Relaxed structures from a DFT study of Fe on Nb's site at the 1/2⟨111⟩ edge dislocation in Nb (Im-3m)

They can include metastable forms and reference structures, such as a clean host or a free molecule. Learned potentials proposed many of the starting structures, and made any amorphous part.

The defect in the dipole's cell (FeNb413), relaxed in PBEsol with the first 234 atoms held:
414
Lattice="32.6508 0 0 0.5205 27.8185 -2.6723 0 0 8.0168" pbc="T T T"
Nb 3.41 17.716 -1.375
Nb 6.192 17.789 -1.361
Nb 11.879 22.409 -1.353
Nb 14.924 26.809 -1.356
Nb 11.954 26.943 -1.353
Nb 9.033 27.004 -1.351
Nb 8.995 17.804 -1.336
Nb 11.789 17.762 -1.32
Nb 3.279 22.367 -1.34
Nb 6.155 22.422 -1.344
Nb 9.017 22.437 -1.348
Nb 3.171 26.859 -1.346
Nb 6.121 26.969 -1.348
Nb 3.302 5.685 -0.053
Nb 6.39 5.885 -0.086
Nb 30.233 0.993 -0.014
Nb 0.581 1.146 -0.026
Nb 15.481 1.141 0.003
Nb 3.584 1.307 -0.032
Nb 12.477 1.31 0.004
Nb 6.557 1.438 -0.029
Nb 9.505 1.443 -0.002
Nb 21.5 5.403 -0.008
Nb 24.36 5.384 -0.013
Nb 27.224 5.407 -0.016
Nb 18.624 5.462 0.002
Nb 30.104 5.469 -0.021
Nb 0.351 5.561 -0.037
Nb 15.724 5.557 0.021
Nb 12.765 5.692 0.037
Nb 16.091 10.279 -0.03
Nb 32.67 10.267 0.012
Nb 2.693 10.448 0
Nb 13.425 10.468 -0.014
Nb 5.356 10.669 -0.003
Nb 10.761 10.688 -0.009
Nb 8.059 10.792 -0.005
Nb 2.559 15.285 -0.034
Nb 13.566 15.306 0.016
Nb 5.293 15.411 -0.029
Nb 10.831 15.423 0.014
Nb 8.061 15.461 -0.008
Nb 5.227 20.105 -0.019
Nb 8.063 20.132 -0.009
Nb 10.899 20.116 -0.001
Nb 2.25 24.59 0.007
Nb 13.863 24.626 -0.031
Nb 5.172 24.683 -0.001
Nb 8.065 24.728 -0.011
Nb 10.952 24.707 -0.021
Nb 9.659 5.895 0.06
Nb 4.67 8.166 1.25
Nb 7.227 8.385 1.241
Nb 20.5 3.145 1.339
Nb 23.394 3.094 1.328
Nb 26.281 3.11 1.319
Nb 17.57 3.249 1.349
Nb 29.187 3.184 1.31
Nb 32.135 3.3 1.299
Nb 2.482 3.455 1.286
Nb 5.515 3.633 1.29
Nb 8.533 3.694 1.328
Nb 20.587 7.726 1.312
Nb 23.418 7.691 1.316
Nb 26.255 7.699 1.328
Nb 29.085 7.746 1.334
Nb 17.778 7.8 1.318
Nb 31.895 7.833 1.331
Nb 15.009 7.916 1.344
Nb 2.006 7.959 1.305
Nb 1.711 12.812 1.332
Nb 4.395 12.996 1.317
Nb 12.624 12.958 1.338
Nb 7.131 13.103 1.322
Nb 9.905 13.091 1.343
Nb 4.333 17.747 1.3
Nb 7.125 17.8 1.319
Nb 9.928 17.796 1.343
Nb 4.239 22.39 1.33
Nb 7.11 22.431 1.327
Nb 9.97 22.432 1.323
Nb 12.837 22.391 1.317
Nb 1.178 26.762 1.334
Nb 15.924 26.755 1.314
Nb 4.16 26.903 1.324
Nb 12.938 26.906 1.319
Nb 7.095 26.991 1.324
Nb 10.002 26.994 1.32
Nb 14.587 3.4 1.363
Nb 11.556 3.588 1.361
Nb 12.324 8.103 1.392
Nb 9.76 8.363 1.449
Nb 12.713 17.734 1.354
Nb 1.583 1.199 2.643
Nb 4.579 1.356 2.639
Nb 7.54 1.46 2.65
Nb 31.067 5.497 2.647
Nb 1.327 5.598 2.631
Nb 4.307 5.744 2.611
Nb 7.445 5.911 2.619
Nb 16.988 10.227 2.637
Nb 3.465 15.334 2.638
Nb 6.213 15.436 2.649
Nb 3.344 20.066 2.65
Nb 11.918 24.685 2.648
Nb 31.23 1.042 2.654
Nb 16.484 1.085 2.673
Nb 13.477 1.254 2.675
Nb 10.491 1.409 2.674
Nb 19.585 5.438 2.669
Nb 22.454 5.392 2.662
Nb 25.314 5.388 2.658
Nb 28.182 5.424 2.655
Nb 16.697 5.521 2.687
Nb 13.761 5.641 2.702
Nb 10.708 5.841 2.738
Nb 0.913 10.322 2.68
Nb 14.311 10.4 2.653
Nb 3.578 10.52 2.668
Nb 11.655 10.622 2.663
Nb 6.257 10.727 2.669
Nb 8.96 10.781 2.669
Nb 11.748 15.392 2.689
Nb 8.987 15.458 2.673
Nb 6.172 20.118 2.656
Nb 9.008 20.131 2.667
Nb 11.842 20.102 2.672
Nb 3.228 24.626 2.676
Nb 6.139 24.705 2.668
Nb 9.026 24.729 2.659
Nb 5.519 8.267 3.889
Nb 21.468 3.121 4.008
Nb 24.356 3.092 3.997
Nb 27.246 3.13 3.988
Nb 18.552 3.208 4.018
Nb 30.165 3.218 3.98
Nb 0.478 3.348 3.967
Nb 15.587 3.345 4.031
Nb 3.492 3.516 3.958
Nb 12.568 3.525 4.036
Nb 6.523 3.672 3.973
Nb 9.539 3.677 4.014
Nb 21.529 7.71 3.985
Nb 24.364 7.689 3.992
Nb 27.2 7.711 4.003
Nb 18.711 7.77 3.987
Nb 30.025 7.771 4.008
Nb 0.172 7.871 3.996
Nb 15.926 7.873 4.006
Nb 2.905 8.016 3.965
Nb 13.208 8.029 4.043
Nb 8.07 8.384 3.988
Nb 2.602 12.876 4
Nb 13.518 12.897 4.004
Nb 5.299 13.046 3.986
Nb 8.057 13.111 4.001
Nb 10.819 13.059 4.019
Nb 5.261 17.772 3.977
Nb 8.06 17.805 4
Nb 10.86 17.782 4.021
Nb 5.198 22.408 4.001
Nb 8.063 22.436 3.999
Nb 10.923 22.423 3.994
Nb 2.176 26.812 4.002
Nb 5.144 26.94 3.997
Nb 13.928 26.86 3.991
Nb 8.065 27.003 3.995
Nb 10.976 26.972 3.992
Nb 10.613 8.295 4.126
Nb 17.484 1.03 5.343
Nb 32.231 1.093 5.322
Nb 14.479 1.197 5.348
Nb 2.585 1.254 5.315
Nb 5.571 1.402 5.312
Nb 11.483 1.362 5.349
Nb 8.523 1.462 5.334
Nb 20.543 5.418 5.339
Nb 23.407 5.386 5.333
Nb 26.268 5.395 5.329
Nb 29.142 5.445 5.326
Nb 32.032 5.528 5.313
Nb 2.31 5.639 5.299
Nb 5.342 5.82 5.266
Nb 15.199 10.337 5.321
Nb 1.804 10.383 5.349
Nb 12.541 10.544 5.335
Nb 4.464 10.599 5.34
Nb 9.86 10.743 5.339
Nb 7.158 10.771 5.339
Nb 4.376 15.377 5.312
Nb 7.136 15.454 5.328
Nb 4.285 20.088 5.324
Nb 7.117 20.128 5.332
Nb 9.954 20.126 5.343
Nb 12.782 20.083 5.344
Nb 4.203 24.656 5.346
Nb 7.102 24.72 5.337
Nb 9.988 24.722 5.328
Nb 12.888 24.658 5.317
Nb 17.661 5.49 5.352
Nb 14.746 5.596 5.37
Nb 11.752 5.76 5.393
Nb 8.58 5.912 5.356
Nb 31.768 10.217 5.36
Nb 9.91 15.445 5.353
Nb 12.66 15.353 5.362
Nb 31.147 3.257 6.648
Nb 1.477 3.4 6.634
Nb 4.504 3.579 6.631
Nb 3.794 8.084 6.621
Nb 6.368 8.347 6.551
Nb 22.432 3.104 6.676
Nb 25.318 3.097 6.667
Nb 19.529 3.174 6.687
Nb 28.215 3.155 6.657
Nb 16.581 3.294 6.699
Nb 13.58 3.459 6.709
Nb 10.547 3.64 6.699
Nb 7.53 3.692 6.659
Nb 19.647 7.746 6.658
Nb 22.473 7.699 6.658
Nb 25.31 7.691 6.669
Nb 28.143 7.726 6.677
Nb 16.848 7.834 6.669
Nb 30.961 7.8 6.679
Nb 1.093 7.912 6.66
Nb 14.101 7.968 6.701
Nb 8.903 8.386 6.742
Nb 14.409 12.833 6.669
Nb 3.497 12.938 6.667
Nb 11.725 13.014 6.689
Nb 6.211 13.083 6.66
Nb 8.982 13.107 6.681
Nb 11.458 8.194 6.768
Nb 27.954 17.242 -1.362
Nb 30.62 17.443 -1.37
Nb 0.662 17.593 -1.377
Nb 20.656 22.067 -1.373
Nb 17.662 22.234 -1.376
Nb 14.757 22.341 -1.363
Nb 20.944 26.457 -1.357
Nb 17.938 26.636 -1.359
Nb 22.568 17.082 -1.345
Nb 25.258 17.085 -1.329
Nb 19.924 17.331 -1.331
Nb 17.259 17.517 -1.325
Nb 14.548 17.661 -1.318
Nb 23.919 21.766 -1.328
Nb 27.104 22.005 -1.314
Nb 30.112 22.161 -1.319
Nb 33.037 22.279 -1.332
Nb 23.897 26.337 -1.348
Nb 26.83 26.395 -1.334
Nb 29.816 26.548 -1.33
Nb 32.826 26.71 -1.336
Nb 22.027 19.595 -0.079
Nb 21.444 0.846 -0.002
Nb 24.352 0.81 -0.008
Nb 27.265 0.865 -0.012
Nb 18.486 0.974 -0.001
Nb 24.371 10.02 -0.018
Nb 27.171 10.047 0.005
Nb 18.806 10.142 -0.04
Nb 21.574 10.051 -0.038
Nb 29.944 10.134 0.014
Nb 24.379 14.712 -0.018
Nb 21.628 14.791 -0.028
Nb 27.134 14.779 -0.008
Nb 29.831 14.947 -0.024
Nb 18.935 14.967 -0.008
Nb 16.262 15.146 0.005
Nb 32.508 15.123 -0.03
Fe 24.384 19.187 -0.021
Nb 26.74 19.577 0.045
Nb 19.295 19.835 -0.032
Nb 29.473 19.808 0
Nb 32.244 19.942 -0.019
Nb 2.399 20.038 -0.024
Nb 16.525 19.969 -0.008
Nb 13.725 20.06 0
Nb 22.891 24.104 -0.028
Nb 25.865 24.092 0.005
Nb 19.847 24.308 -0.045
Nb 28.907 24.278 0.022
Nb 16.824 24.493 -0.041
Nb 31.931 24.456 0.018
Nb 23.448 12.372 1.31
Nb 26.224 12.384 1.334
Nb 20.693 12.454 1.298
Nb 28.976 12.48 1.34
Nb 17.98 12.596 1.306
Nb 31.682 12.637 1.336
Nb 15.302 12.774 1.32
Nb 23.506 17.092 1.292
Nb 26.197 17.072 1.308
Nb 20.814 17.262 1.327
Nb 28.845 17.307 1.297
Nb 18.153 17.466 1.339
Nb 31.514 17.493 1.295
Nb 1.576 17.638 1.293
Nb 24.83 21.764 1.287
Nb 21.654 22.024 1.284
Nb 28.098 22.042 1.345
Nb 18.648 22.191 1.291
Nb 31.098 22.203 1.348
Nb 1.355 22.311 1.337
Nb 15.725 22.311 1.306
Nb 24.866 26.333 1.332
Nb 21.931 26.413 1.32
Nb 27.815 26.432 1.342
Nb 18.938 26.583 1.312
Nb 30.814 26.598 1.34
Nb 15.462 17.617 1.352
Nb 22.715 19.502 2.527
Nb 22.502 10.032 2.638
Nb 19.722 10.103 2.632
Nb 22.533 14.749 2.642
Nb 30.727 15 2.646
Nb 0.753 15.179 2.64
Nb 20.145 19.761 2.618
Nb 0.532 19.974 2.648
Nb 20.861 24.241 2.642
Nb 17.831 24.436 2.63
Nb 14.847 24.588 2.64
Nb 22.418 0.823 2.67
Nb 25.317 0.814 2.66
Nb 19.479 0.926 2.67
Nb 28.247 0.901 2.659
Nb 25.305 10.02 2.662
Nb 28.1 10.067 2.681
Nb 30.859 10.174 2.686
Nb 25.299 14.716 2.663
Nb 28.047 14.82 2.663
Nb 19.827 14.899 2.657
Nb 17.154 15.084 2.672
Nb 14.47 15.257 2.686
Nb 25.207 19.375 2.682
Nb 27.742 19.642 2.695
Nb 30.412 19.848 2.657
Nb 17.437 19.928 2.656
Nb 14.657 20.033 2.671
Nb 23.872 24.086 2.656
Nb 26.881 24.149 2.673
Nb 29.922 24.339 2.693
Nb 32.926 24.505 2.686
Nb 21.602 12.409 3.97
Nb 24.375 12.368 3.989
Nb 27.15 12.402 4.011
Nb 18.876 12.54 3.974
Nb 29.883 12.526 4.013
Nb 16.191 12.712 3.988
Nb 32.576 12.694 4.007
Nb 24.381 17.02 3.991
Nb 21.693 17.173 3.997
Nb 27.073 17.157 3.984
Nb 19.038 17.392 4.011
Nb 29.733 17.368 3.975
Nb 32.41 17.544 3.966
Nb 16.365 17.569 4.023
Nb 2.486 17.679 3.967
Nb 13.637 17.7 4.027
Nb 22.752 21.914 3.969
Nb 26.003 21.902 4.015
Nb 19.652 22.139 3.979
Nb 29.106 22.111 4.01
Nb 32.067 22.242 4.012
Nb 2.316 22.34 4.005
Nb 16.694 22.274 3.977
Nb 13.798 22.368 3.987
Nb 22.914 26.369 3.995
Nb 25.849 26.357 4.006
Nb 19.938 26.524 3.985
Nb 28.818 26.494 4.015
Nb 16.929 26.698 3.985
Nb 31.823 26.657 4.012
Nb 23.385 0.813 5.338
Nb 26.288 0.832 5.331
Nb 20.464 0.885 5.341
Nb 29.236 0.944 5.33
Nb 23.437 10.021 5.318
Nb 26.24 10.03 5.343
Nb 20.646 10.072 5.305
Nb 17.894 10.183 5.307
Nb 23.459 14.719 5.317
Nb 26.226 14.741 5.338
Nb 20.716 14.834 5.319
Nb 28.938 14.88 5.327
Nb 18.041 15.021 5.342
Nb 31.615 15.062 5.317
Nb 1.652 15.235 5.31
Nb 23.566 19.377 5.298
Nb 21.034 19.669 5.291
Nb 18.358 19.876 5.33
Nb 31.333 19.901 5.333
Nb 1.464 20.008 5.32
Nb 15.589 20.001 5.343
Nb 24.884 24.083 5.338
Nb 21.875 24.167 5.32
Nb 18.832 24.373 5.3
Nb 15.831 24.543 5.307
Nb 29.026 10.097 5.357
Nb 15.368 15.201 5.354
Nb 28.628 19.733 5.368
Nb 27.894 24.216 5.352
Nb 30.924 24.4 5.363
Nb 1.263 24.55 5.353
Nb 26.059 19.488 5.451
Nb 22.526 12.389 6.645
Nb 19.78 12.492 6.645
Nb 25.301 12.369 6.669
Nb 28.06 12.444 6.685
Nb 30.782 12.581 6.684
Nb 17.083 12.654 6.657
Nb 0.816 12.757 6.677

The defect in the dipole's cell (FeNb413), relaxed in PBEsol with the first 234 atoms held:
414
Lattice="32.6508 0 0 0.5205 27.8185 -2.6723 0 0 8.0168" pbc="T T T"
Nb 6.192 17.789 -1.361
Nb 11.879 22.409 -1.353
Nb 14.924 26.809 -1.356
Nb 11.954 26.943 -1.353
Nb 9.033 27.004 -1.351
Nb 8.995 17.804 -1.336
Nb 11.789 17.762 -1.32
Nb 6.155 22.422 -1.344
Nb 9.017 22.437 -1.348
Nb 3.171 26.859 -1.346
Nb 6.121 26.969 -1.348
Nb 3.302 5.685 -0.053
Nb 6.39 5.885 -0.086
Nb 18.482 0.978 -0.004
Nb 0.581 1.146 -0.026
Nb 15.481 1.141 0.003
Nb 3.584 1.307 -0.032
Nb 12.477 1.31 0.004
Nb 6.557 1.438 -0.029
Nb 9.505 1.443 -0.002
Nb 21.5 5.403 -0.008
Nb 24.36 5.384 -0.013
Nb 27.224 5.407 -0.016
Nb 18.624 5.462 0.002
Nb 30.104 5.469 -0.021
Nb 0.351 5.561 -0.037
Nb 15.724 5.557 0.021
Nb 12.765 5.692 0.037
Nb 16.091 10.279 -0.03
Nb 32.67 10.267 0.012
Nb 2.693 10.448 0
Nb 13.425 10.468 -0.014
Nb 5.356 10.669 -0.003
Nb 10.761 10.688 -0.009
Nb 8.059 10.792 -0.005
Nb 13.566 15.306 0.016
Nb 5.293 15.411 -0.029
Nb 10.831 15.423 0.014
Nb 8.061 15.461 -0.008
Nb 5.227 20.105 -0.019
Nb 8.063 20.132 -0.009
Nb 10.899 20.116 -0.001
Nb 13.72 20.061 -0.001
Nb 13.863 24.626 -0.031
Nb 5.172 24.683 -0.001
Nb 8.065 24.728 -0.011
Nb 10.952 24.707 -0.021
Nb 9.659 5.895 0.06
Nb 4.67 8.166 1.25
Nb 7.227 8.385 1.241
Nb 20.5 3.145 1.339
Nb 23.394 3.094 1.328
Nb 26.281 3.11 1.319
Nb 17.57 3.249 1.349
Nb 29.187 3.184 1.31
Nb 32.135 3.3 1.299
Nb 2.482 3.455 1.286
Nb 5.515 3.633 1.29
Nb 8.533 3.694 1.328
Nb 20.587 7.726 1.312
Nb 23.418 7.691 1.316
Nb 26.255 7.699 1.328
Nb 29.085 7.746 1.334
Nb 17.778 7.8 1.318
Nb 31.895 7.833 1.331
Nb 15.009 7.916 1.344
Nb 2.006 7.959 1.305
Nb 15.299 12.77 1.318
Nb 4.395 12.996 1.317
Nb 12.624 12.958 1.338
Nb 7.131 13.103 1.322
Nb 9.905 13.091 1.343
Nb 4.333 17.747 1.3
Nb 7.125 17.8 1.319
Nb 9.928 17.796 1.343
Nb 4.239 22.39 1.33
Nb 7.11 22.431 1.327
Nb 9.97 22.432 1.323
Nb 12.837 22.391 1.317
Nb 1.178 26.762 1.334
Nb 15.924 26.755 1.314
Nb 4.16 26.903 1.324
Nb 12.938 26.906 1.319
Nb 7.095 26.991 1.324
Nb 10.002 26.994 1.32
Nb 14.587 3.4 1.363
Nb 11.556 3.588 1.361
Nb 12.324 8.103 1.392
Nb 9.76 8.363 1.449
Nb 12.713 17.734 1.354
Nb 1.583 1.199 2.643
Nb 4.579 1.356 2.639
Nb 7.54 1.46 2.65
Nb 31.067 5.497 2.647
Nb 1.327 5.598 2.631
Nb 4.307 5.744 2.611
Nb 7.445 5.911 2.619
Nb 16.988 10.227 2.637
Nb 3.465 15.334 2.638
Nb 6.213 15.436 2.649
Nb 14.843 24.587 2.638
Nb 11.918 24.685 2.648
Nb 31.23 1.042 2.654
Nb 16.484 1.085 2.673
Nb 13.477 1.254 2.675
Nb 10.491 1.409 2.674
Nb 19.585 5.438 2.669
Nb 22.454 5.392 2.662
Nb 25.314 5.388 2.658
Nb 28.182 5.424 2.655
Nb 16.697 5.521 2.687
Nb 13.761 5.641 2.702
Nb 10.708 5.841 2.738
Nb 0.913 10.322 2.68
Nb 14.311 10.4 2.653
Nb 3.578 10.52 2.668
Nb 11.655 10.622 2.663
Nb 6.257 10.727 2.669
Nb 8.96 10.781 2.669
Nb 14.467 15.253 2.684
Nb 11.748 15.392 2.689
Nb 8.987 15.458 2.673
Nb 6.172 20.118 2.656
Nb 9.008 20.131 2.667
Nb 11.842 20.102 2.672
Nb 3.228 24.626 2.676
Nb 6.139 24.705 2.668
Nb 9.026 24.729 2.659
Nb 5.519 8.267 3.889
Nb 21.468 3.121 4.008
Nb 24.356 3.092 3.997
Nb 27.246 3.13 3.988
Nb 18.552 3.208 4.018
Nb 30.165 3.218 3.98
Nb 0.478 3.348 3.967
Nb 15.587 3.345 4.031
Nb 3.492 3.516 3.958
Nb 12.568 3.525 4.036
Nb 6.523 3.672 3.973
Nb 9.539 3.677 4.014
Nb 21.529 7.71 3.985
Nb 24.364 7.689 3.992
Nb 27.2 7.711 4.003
Nb 18.711 7.77 3.987
Nb 30.025 7.771 4.008
Nb 0.172 7.871 3.996
Nb 15.926 7.873 4.006
Nb 2.905 8.016 3.965
Nb 13.208 8.029 4.043
Nb 8.07 8.384 3.988
Nb 2.602 12.876 4
Nb 13.518 12.897 4.004
Nb 5.299 13.046 3.986
Nb 8.057 13.111 4.001
Nb 10.819 13.059 4.019
Nb 13.632 17.699 4.026
Nb 5.261 17.772 3.977
Nb 8.06 17.805 4
Nb 10.86 17.782 4.021
Nb 5.198 22.408 4.001
Nb 8.063 22.436 3.999
Nb 10.923 22.423 3.994
Nb 13.797 22.369 3.985
Nb 2.176 26.812 4.002
Nb 5.144 26.94 3.997
Nb 13.928 26.86 3.991
Nb 8.065 27.003 3.995
Nb 10.976 26.972 3.992
Nb 10.613 8.295 4.126
Nb 17.484 1.03 5.343
Nb 32.231 1.093 5.322
Nb 14.479 1.197 5.348
Nb 2.585 1.254 5.315
Nb 5.571 1.402 5.312
Nb 11.483 1.362 5.349
Nb 8.523 1.462 5.334
Nb 20.543 5.418 5.339
Nb 23.407 5.386 5.333
Nb 26.268 5.395 5.329
Nb 29.142 5.445 5.326
Nb 32.032 5.528 5.313
Nb 2.31 5.639 5.299
Nb 5.342 5.82 5.266
Nb 17.893 10.18 5.306
Nb 15.199 10.337 5.321
Nb 1.804 10.383 5.349
Nb 12.541 10.544 5.335
Nb 4.464 10.599 5.34
Nb 9.86 10.743 5.339
Nb 7.158 10.771 5.339
Nb 4.376 15.377 5.312
Nb 7.136 15.454 5.328
Nb 4.285 20.088 5.324
Nb 7.117 20.128 5.332
Nb 9.954 20.126 5.343
Nb 12.782 20.083 5.344
Nb 4.203 24.656 5.346
Nb 7.102 24.72 5.337
Nb 9.988 24.722 5.328
Nb 12.888 24.658 5.317
Nb 17.661 5.49 5.352
Nb 14.746 5.596 5.37
Nb 11.752 5.76 5.393
Nb 8.58 5.912 5.356
Nb 9.91 15.445 5.353
Nb 12.66 15.353 5.362
Nb 31.147 3.257 6.648
Nb 1.477 3.4 6.634
Nb 4.504 3.579 6.631
Nb 3.794 8.084 6.621
Nb 6.368 8.347 6.551
Nb 22.432 3.104 6.676
Nb 25.318 3.097 6.667
Nb 19.529 3.174 6.687
Nb 28.215 3.155 6.657
Nb 16.581 3.294 6.699
Nb 13.58 3.459 6.709
Nb 10.547 3.64 6.699
Nb 7.53 3.692 6.659
Nb 19.647 7.746 6.658
Nb 22.473 7.699 6.658
Nb 25.31 7.691 6.669
Nb 28.143 7.726 6.677
Nb 16.848 7.834 6.669
Nb 30.961 7.8 6.679
Nb 1.093 7.912 6.66
Nb 14.101 7.968 6.701
Nb 8.903 8.386 6.742
Nb 14.409 12.833 6.669
Nb 3.497 12.938 6.667
Nb 11.725 13.014 6.689
Nb 6.211 13.083 6.66
Nb 8.982 13.107 6.681
Nb 11.458 8.194 6.768
Nb 25.292 17.025 -1.358
Nb 22.603 17.137 -1.351
Nb 27.982 17.198 -1.358
Nb 30.638 17.422 -1.37
Nb 0.669 17.594 -1.378
Nb 3.407 17.718 -1.377
Nb 23.754 21.891 -1.361
Nb 20.627 22.092 -1.371
Nb 17.66 22.233 -1.372
Nb 14.758 22.338 -1.362
Nb 23.897 26.35 -1.351
Nb 20.929 26.48 -1.363
Nb 17.926 26.646 -1.362
Nb 19.939 17.337 -1.339
Nb 17.269 17.517 -1.327
Nb 14.554 17.66 -1.319
Nb 26.999 21.934 -1.32
Nb 30.078 22.154 -1.334
Nb 33.031 22.281 -1.334
Nb 3.276 22.369 -1.342
Nb 26.832 26.379 -1.34
Nb 29.809 26.537 -1.332
Nb 32.819 26.706 -1.336
Nb 21.923 19.606 -0.075
Nb 24.358 0.81 -0.012
Nb 21.446 0.855 -0.008
Nb 27.267 0.857 -0.018
Nb 30.227 0.986 -0.019
Nb 24.368 10.018 -0.019
Nb 27.169 10.045 0.006
Nb 18.806 10.142 -0.038
Nb 21.57 10.05 -0.036
Nb 29.945 10.13 0.016
Nb 24.375 14.713 -0.023
Nb 21.623 14.797 -0.026
Nb 27.138 14.764 -0.002
Nb 29.842 14.927 -0.017
Nb 18.939 14.967 -0.006
Nb 16.266 15.145 0.005
Nb 32.515 15.116 -0.028
Nb 2.557 15.287 -0.036
Nb 24.458 19.374 -0.032
Nb 19.274 19.825 -0.025
Nb 29.536 19.786 0.018
Nb 32.259 19.944 -0.015
Nb 2.402 20.043 -0.025
Nb 16.519 19.961 -0.007
Nb 22.863 24.136 -0.02
Nb 25.867 24.091 0.001
Nb 19.823 24.322 -0.048
Nb 28.881 24.259 0.01
Nb 31.91 24.448 0.016
Nb 16.815 24.496 -0.042
Nb 2.243 24.591 0.005
Nb 26.956 19.522 0.105
Nb 23.444 12.376 1.308
Nb 26.22 12.381 1.333
Nb 20.688 12.455 1.302
Nb 28.971 12.478 1.346
Nb 17.979 12.6 1.309
Nb 31.682 12.633 1.34
Nb 1.71 12.815 1.331
Nb 23.478 17.059 1.326
Nb 26.169 17.109 1.342
Nb 20.827 17.276 1.339
Nb 28.861 17.29 1.313
Nb 18.163 17.464 1.343
Nb 31.526 17.494 1.303
Nb 1.576 17.64 1.295
Nb 21.642 22.017 1.291
Nb 18.631 22.192 1.291
Nb 1.349 22.316 1.337
Nb 15.719 22.306 1.304
Nb 24.879 26.332 1.324
Nb 21.933 26.419 1.311
Nb 27.815 26.426 1.335
Nb 18.935 26.585 1.31
Nb 30.811 26.595 1.339
Nb 15.461 17.615 1.351
Nb 24.939 21.756 1.39
Nb 28.077 22.039 1.364
Nb 31.079 22.203 1.352
Nb 22.501 10.035 2.64
Nb 19.722 10.107 2.633
Nb 22.538 14.764 2.647
Nb 30.732 14.998 2.649
Nb 0.757 15.178 2.641
Nb 22.924 19.553 2.581
Nb 20.21 19.782 2.63
Nb 3.34 20.068 2.649
Nb 23.874 24.089 2.648
Nb 20.837 24.261 2.624
Nb 17.811 24.445 2.626
Nb 22.422 0.825 2.666
Nb 25.325 0.816 2.659
Nb 19.477 0.93 2.668
Nb 28.247 0.896 2.657
Nb 25.302 10.022 2.662
Nb 28.098 10.068 2.684
Nb 30.859 10.173 2.688
Nb 25.296 14.715 2.66
Nb 28.043 14.812 2.667
Nb 19.837 14.917 2.661
Nb 17.16 15.09 2.673
Fe 25.283 19.195 2.662
Nb 27.643 19.622 2.711
Nb 17.455 19.925 2.657
Nb 30.394 19.856 2.67
Nb 0.527 19.983 2.651
Nb 14.661 20.03 2.67
Nb 26.849 24.113 2.684
Nb 29.896 24.324 2.693
Nb 32.917 24.502 2.686
Nb 21.604 12.425 3.974
Nb 24.366 12.367 3.991
Nb 27.141 12.403 4.014
Nb 18.88 12.547 3.977
Nb 29.884 12.52 4.017
Nb 16.195 12.716 3.988
Nb 32.578 12.693 4.008
Nb 24.419 17.08 3.962
Nb 27.107 17.101 3.982
Nb 21.721 17.217 3.998
Nb 19.055 17.413 4.007
Nb 29.75 17.361 3.97
Nb 32.423 17.545 3.967
Nb 16.37 17.568 4.019
Nb 2.493 17.682 3.966
Nb 25.854 21.784 4.001
Nb 22.632 21.991 3.96
Nb 19.617 22.148 3.957
Nb 29.079 22.087 4.017
Nb 32.065 22.244 4.018
Nb 2.317 22.344 4.007
Nb 16.69 22.273 3.972
Nb 25.848 26.342 4.004
Nb 22.916 26.384 3.988
Nb 19.933 26.535 3.981
Nb 28.805 26.471 4.01
Nb 31.811 26.647 4.008
Nb 16.924 26.702 3.984
Nb 23.615 19.478 5.197
Nb 23.392 0.811 5.337
Nb 26.292 0.83 5.327
Nb 20.465 0.889 5.339
Nb 29.233 0.937 5.328
Nb 23.432 10.023 5.317
Nb 26.235 10.029 5.343
Nb 20.643 10.074 5.306
Nb 23.446 14.732 5.319
Nb 26.215 14.729 5.341
Nb 20.729 14.854 5.328
Nb 28.955 14.86 5.337
Nb 18.051 15.029 5.341
Nb 31.627 15.054 5.318
Nb 1.655 15.234 5.311
Nb 21.049 19.704 5.273
Nb 18.359 19.881 5.319
Nb 31.334 19.897 5.327
Nb 1.467 20.013 5.319
Nb 15.591 19.997 5.339
Nb 24.856 24.083 5.335
Nb 21.848 24.2 5.315
Nb 18.819 24.386 5.298
Nb 15.828 24.544 5.307
Nb 29.023 10.094 5.359
Nb 31.767 10.218 5.359
Nb 15.371 15.202 5.353
Nb 26.105 19.39 5.365
Nb 28.641 19.701 5.356
Nb 27.871 24.185 5.35
Nb 30.911 24.388 5.363
Nb 1.259 24.55 5.354
Nb 22.517 12.388 6.648
Nb 19.78 12.497 6.647
Nb 25.294 12.371 6.671
Nb 28.064 12.429 6.69
Nb 30.786 12.573 6.687
Nb 17.085 12.654 6.656
Nb 0.82 12.752 6.679
